First-principles data

1. GeO2 film on the Ge(111) substrate, Ge dangling bond (backed by three Ge) (charge 0; spin moment 1 μB; 1.0 Å into the Ge from the interface; nearest its centre are Ge at 0.0 Å, Ge at 2.4 Å and Ge at 2.4 Å) in a stack: PBEsol on HSE06 geometries (remark: atoms' shifts narrowly missed their lab check; one small model of the interface) initial-state O 1s binding-energy shift caused by the defect (mean over 2 atoms 4.0 Å from the defect's centre) 0.00 eV, initial-state Ge 2p binding-energy shift caused by the defect (mean over 3 atoms 4.1 Å from the defect's centre) 0.01 eV